Computed values

We ran PBEsol on BNbO4 (F-43m) (+2% biaxial strain in the (001) plane, other dimensions held) (remark: without LO-TO splitting) and found that its ω_max(Γ) is 1052 cm^-1.